Calculated properties

Calculations on NaCd2InS4 in R32 with r2SCAN+rVV10 yield a volume of 39.6 Å³ per atom.